one-shot HSE06 on r²SCAN+rVV10 orbitals and geometries predicts that a free-standing (-111) slab of monoclinic (P21/c) Hf0.5Zr0.5O2 with 6 cation layers (Hf and Zr in alternate planes, bare, doped with 1 Ta for Hf and 1 N for O per 44 Å² cell, dopants in the outermost cation layer) (remark: not checked against measurements; the k-mesh can miss a band edge) has an ionisation energy (face near the dopants) of 7.32 eV, an ionisation energy (far face) of 7.59 eV, an electron affinity (face near the dopants) of 2.30 eV, an electron affinity (far face) of 2.57 eV and a calculated band gap (counting any surface states) of 5.02 eV.
r²SCAN+rVV10 predicts that a freestanding ZnO thin film with (10-10) orientation and 6 cation layers derived from the wurtzite structure (P63mc) (bare 2×1 slab cell with 2 N on O sites and 1 vacant O site per 34 Å² cell, dopants in the outermost cation layer) (remark: not checked against measurements; the k-mesh can miss a band edge) has an ionisation energy (face near the dopants) of 5.09 eV, an ionisation energy (far face) of 5.65 eV, an electron affinity (face near the dopants) of 4.31 eV, an electron affinity (far face) of 4.88 eV and a calculated band gap (counting any surface states) of 0.78 eV.
r²SCAN+rVV10 gives a substrate-free HfO2 film with a thickness of 6 cation layers, cut parallel to the (100) plane of the polar Pca21 crystal (polarization along the c axis, 1×2 cell, bare, 1 Hf replaced by Ce per 51 Å² cell, dopants in the second cation layer) (remark: not checked against measurements; the k-mesh can miss a band edge) an ionisation energy (face near the dopants) of 7.56 eV, an ionisation energy (far face) of 7.67 eV, an electron affinity (face near the dopants) of 5.63 eV, an electron affinity (far face) of 5.75 eV and a calculated band gap (counting any surface states) of 1.92 eV.
one-shot HSE06 on r²SCAN+rVV10 orbitals and geometries predicts that a free-standing (101)-oriented anatase TiO2 film (I41/amd, 6 cation layers thick) (2×1 cell, bare, 1 Ca and 1 V_O per 39 Å² cell with Ca substituted for Ti, dopants in the outermost cation layer) (remark: not checked against measurements; the k-mesh can miss a band edge) has an ionisation energy (face near the dopants) of 6.86 eV and an ionisation energy (far face) of 8.36 eV.
r²SCAN+rVV10 predicts that an isolated slab with 5 metal-atom layers built from bulk antipolar Pbca HfO2 in the (211) orientation (hkl in the 10.0 × 5.2 × 5.0 Å cell setting, O → 2 F substitution at a coverage of 4 per 89 Å² on each surface) (remark: not checked against measurements; the k-mesh can miss a band edge) has an ionisation energy (mean of both faces) of 8.30 eV, an electron affinity (mean of both faces) of 3.43 eV and a calculated band gap (counting any surface states) of 4.87 eV.
r²SCAN+rVV10 gives a free-standing fluorite (Fm-3m) CeO2(100) slab with 6 cation layers (NH groups replacing surface oxygen one for one, 1 per 29 Å² on each face) (remark: the same calculation in HSE06 missed its lab check; sensitive to the arrangement of H; the k-mesh can miss a band edge) an ionisation energy (from the bulk band edge, mean of both faces) of 6.86 eV.
r²SCAN+rVV10 predicts that a free-standing (-111) slab of monoclinic (P21/c) ZrO2 with 6 cation layers (with 2 H2O taken up on each face, doped with 2 N for O and 1 O vacancy per 44 Å² cell, dopants in the outermost cation layer) (remark: not checked against measurements; sensitive to the arrangement of H; the k-mesh can miss a band edge) has an ionisation energy (face near the dopants) of 5.69 eV, an ionisation energy (far face) of 6.53 eV, an electron affinity (face near the dopants) of 1.58 eV, an electron affinity (far face) of 2.42 eV and a calculated band gap (counting any surface states) of 4.11 eV.
one-shot HSE06 on r²SCAN+rVV10 orbitals and geometries predicts that a substrate-free HfO2 film with a thickness of 6 cation layers, cut parallel to the (100) plane of the polar Pca21 crystal (P ∥ c, bare 1×2 slab cell, 2 Lu-for-Hf substitution(s) and 1 O vacancy per 51 Å², dopants mid-film) (remark: not checked against measurements; the doped film is only metastable; the k-mesh can miss a band edge; 4f levels left out) has an ionisation energy (face with the higher vacuum level) of 8.45 eV, an ionisation energy (face with the lower vacuum level) of 8.08 eV, an electron affinity (face with the higher vacuum level) of 3.32 eV, an electron affinity (face with the lower vacuum level) of 2.95 eV and a calculated band gap (counting any surface states) of 5.12 eV.
HSE06 on r²SCAN+rVV10 geometries predicts that an isolated slab with 3 metal-atom layers built from bulk P42/nmc Hf0.5Zr0.5O2 in the (101) orientation (top and bottom each with 4 replacement(s) of one O by 2 F per 45 Å² cell, alternating atomic layers of Hf and Zr, (hkl) in the 3.6 × 3.6 × 5.2 Å setting) (remark: this method missed its lab check; it may have no barrier to the lower form; only metastable; the k-mesh can miss a band edge) has an ionisation energy (from the bulk band edge, face with the higher vacuum level) of 11.37 eV and an ionisation energy (from the bulk band edge, face with the lower vacuum level) of 11.30 eV.
r²SCAN+rVV10 predicts that a free-standing (-111) slab of monoclinic (P21/c) Hf0.5Zr0.5O2 with 6 cation layers (Hf and Zr in alternate planes, with 2 H2O taken up on each face, doped with 2 Y for Hf and 1 O vacancy per 44 Å² cell, dopants in the middle layers) (remark: not checked against measurements; sensitive to the arrangement of H; the k-mesh can miss a band edge) has an ionisation energy (face with the higher vacuum level before doping) of 6.42 eV, an ionisation energy (face with the lower vacuum level before doping) of 6.61 eV, an electron affinity (face with the higher vacuum level before doping) of 2.38 eV, an electron affinity (face with the lower vacuum level before doping) of 2.56 eV and a calculated band gap (counting any surface states) of 4.05 eV.
r²SCAN+rVV10 predicts that a substrate-free HfO2 film with a thickness of 6 cation layers, cut parallel to the (111) plane of the polar Pca21 crystal (polar c axis, 1×2 cell, 2 OH⁻ on the P+ face and 2 H⁺ on the P− face, 2 La_Hf + 1 V_O per 90 Å² cell, La in the outermost cation layer of the P+ face) (remark: not checked against measurements; sensitive to the arrangement of H; the k-mesh can miss a band edge) has an ionisation energy (polarization's positive face) of 6.41 eV, an ionisation energy (polarization's negative face) of 6.30 eV, an electron affinity (polarization's positive face) of 1.68 eV, an electron affinity (polarization's negative face) of 1.57 eV and a calculated band gap (counting any surface states) of 4.73 eV.
r²SCAN+rVV10 gives a substrate-free HfO2 film with a thickness of 6 cation layers, cut parallel to the (100) plane of the polar Pca21 crystal (clean 1×2 slab, polar direction c, 1 V_O and 2 substitutional Sm on Hf sites per 51 Å² cell, dopants in cation layer 2 (surface = 1)) (remark: not checked against measurements; the k-mesh can miss a band edge; 4f levels left out) an ionisation energy (face near the dopants) of 7.01 eV, an ionisation energy (far face) of 7.67 eV, an electron affinity (face near the dopants) of 3.26 eV, an electron affinity (far face) of 3.93 eV and a calculated band gap (counting any surface states) of 3.74 eV.
r²SCAN+rVV10 predicts that a free-standing (101) film of 6 cation layers cut from anatase (I41/amd) TiO2 (2×1 cell, bare, doped with 2 N for O and 1 O vacancy per 39 Å² cell, dopants in the second cation layer) (remark: not checked against measurements; the k-mesh can miss a band edge) has an ionisation energy (face near the dopants) of 7.18 eV, an ionisation energy (far face) of 7.25 eV, an electron affinity (face near the dopants) of 4.95 eV, an electron affinity (far face) of 5.02 eV and a calculated band gap (counting any surface states) of 2.23 eV.
r²SCAN+rVV10 predicts that a free-standing (101)-oriented anatase TiO2 film (I41/amd, 6 cation layers thick) (dopants in the second cation layer: 2 Sc for Ti and 1 O vacancy in a bare 2×1 cell of 39 Å²) (remark: not checked against measurements; the k-mesh can miss a band edge) has an ionisation energy (face near the dopants) of 7.15 eV, an ionisation energy (far face) of 7.68 eV, an electron affinity (face near the dopants) of 4.51 eV, an electron affinity (far face) of 5.04 eV and a calculated band gap (counting any surface states) of 2.64 eV.
r²SCAN+rVV10 predicts that a free-standing (001) film of 6 cation layers cut from monoclinic (P21/c) Hf0.5Zr0.5O2 (Hf and Zr in alternate planes, 2×1 cell, bare, doped with 2 Sm for Hf and 1 O vacancy per 53 Å² cell, dopants in the second cation layer at the face with the lower vacuum level before doping) (remark: not checked against measurements; the k-mesh can miss a band edge; 4f levels left out) has an ionisation energy (face with the higher vacuum level before doping) of 8.14 eV, an ionisation energy (face with the lower vacuum level before doping) of 6.97 eV, an electron affinity (face with the higher vacuum level before doping) of 4.31 eV, an electron affinity (face with the lower vacuum level before doping) of 3.14 eV and a calculated band gap (counting any surface states) of 3.82 eV.
one-shot HSE06 on r²SCAN+rVV10 orbitals and geometries gives an isolated SnO2(110) slab of 4 cation planes built from the α-PbO2-like Pbcn phase (orientation given for a 4.7 × 5.7 × 5.2 Å bulk cell, each surface carrying 2 adsorbed HF per 39 Å²) (remark: not checked against measurements; sensitive to the arrangement of H; the k-mesh can miss a band edge) an ionisation energy (mean of both faces) of 9.84 eV, an electron affinity (mean of both faces) of 6.21 eV and a calculated band gap (counting any surface states) of 3.63 eV.